Crystal	Symmetry	Case	Method	Remark	Energy relative to the Fm-3m order [meV/atom]
VRu2Ga	P4/mmm	-	RPA@r2SCAN	-	61.74
Na2ScRuO6	P4/mmm	P4/mmm order with 33% unlike pairs	GGA-PBEsol	doubtful	150.8